First-principles data

At the r2SCAN level, Ba₃Pt₂Ga₉ (Immm) shows an absorption cross section per unit volume of a small sphere in water from 400 to 700 nm of 17 μm²/μm³ and an absorption cross section per unit volume of a small sphere in water from 700 to 1350 nm of 5.0 μm²/μm³.
According to r2SCAN, Nb₂VRh (Ama2) has an absorption cross section per unit volume of a small sphere in water from 400 to 700 nm of 10 μm²/μm³ and an absorption cross section per unit volume of a small sphere in water from 700 to 1350 nm of 2.6 μm²/μm³.
According to r2SCAN, Sr₂Ir₃AuGa₄ (P4̄m2) has an absorption cross section per unit volume of a small sphere in water from 400 to 700 nm of 19 μm²/μm³ and an absorption cross section per unit volume of a small sphere in water from 700 to 1350 nm of 5.1 μm²/μm³.
At the r2SCAN level, Sr₃RuC₄ (C2/m) shows an absorption cross section per unit volume of a small sphere in water from 400 to 700 nm of 20 μm²/μm³ and an absorption cross section per unit volume of a small sphere in water from 700 to 1350 nm of 7.0 μm²/μm³.
At the r2SCAN level, HfAu₃ (Pmmn) shows an absorption cross section per unit volume of a small sphere in water from 400 to 700 nm of 17 μm²/μm³ and an absorption cross section per unit volume of a small sphere in water from 700 to 1350 nm of 5.4 μm²/μm³.
According to r2SCAN, Nd₃Tl₅ (Cmcm) has an absorption cross section per unit volume of a small sphere in water from 400 to 700 nm of 14 μm²/μm³ and an absorption cross section per unit volume of a small sphere in water from 700 to 1350 nm of 4.7 μm²/μm³.
At the r2SCAN level, Ca₃RhCu (Pmmn) shows an absorption cross section per unit volume of a small sphere in water from 400 to 700 nm of 26 μm²/μm³ and an absorption cross section per unit volume of a small sphere in water from 700 to 1350 nm of 7.3 μm²/μm³.
According to r2SCAN, Sc2Ni4GaSi3 (P-4m2) has an absorption cross section per unit volume of a small sphere in water from 400 to 700 nm of 19 μm²/μm³ and an absorption cross section per unit volume of a small sphere in water from 700 to 1350 nm of 7.3 μm²/μm³.
According to r2SCAN, Mg₃Pt₂In (Cmmm) has an absorption cross section per unit volume of a small sphere in water from 400 to 700 nm of 21 μm²/μm³ and an absorption cross section per unit volume of a small sphere in water from 700 to 1350 nm of 3.4 μm²/μm³.
At the r2SCAN level, CoPt₅Cu₄ (P4/mmm) shows an absorption cross section per unit volume of a small sphere in water from 400 to 700 nm of 16 μm²/μm³ and an absorption cross section per unit volume of a small sphere in water from 700 to 1350 nm of 3.4 μm²/μm³.
At the r2SCAN level, Rh₂MoGa (P4/mmm) shows an absorption cross section per unit volume of a small sphere in water from 400 to 700 nm of 9.8 μm²/μm³ and an absorption cross section per unit volume of a small sphere in water from 700 to 1350 nm of 3.4 μm²/μm³.
According to r2SCAN, V₂MoCr (F4̄3m) has an absorption cross section per unit volume of a small sphere in water from 400 to 700 nm of 9.4 μm²/μm³ and an absorption cross section per unit volume of a small sphere in water from 700 to 1350 nm of 4.1 μm²/μm³.
At the r2SCAN level, Sr₂ZnSi (Amm2) shows an absorption cross section per unit volume of a small sphere in water from 400 to 700 nm of 21 μm²/μm³ and an absorption cross section per unit volume of a small sphere in water from 700 to 1350 nm of 6.9 μm²/μm³.
According to r2SCAN, Pt₂Cu₂Ge (R3̄m) has an absorption cross section per unit volume of a small sphere in water from 400 to 700 nm of 21 μm²/μm³ and an absorption cross section per unit volume of a small sphere in water from 700 to 1350 nm of 4.6 μm²/μm³.
According to r2SCAN, Sr₃Ni₃Cu (Cmcm) has an absorption cross section per unit volume of a small sphere in water from 400 to 700 nm of 20 μm²/μm³ and an absorption cross section per unit volume of a small sphere in water from 700 to 1350 nm of 6.7 μm²/μm³.
At the r2SCAN level, Fe₇Al₄Ge₆ (Im3̄m) shows an absorption cross section per unit volume of a small sphere in water from 400 to 700 nm of 11 μm²/μm³ and an absorption cross section per unit volume of a small sphere in water from 700 to 1350 nm of 3.6 μm²/μm³.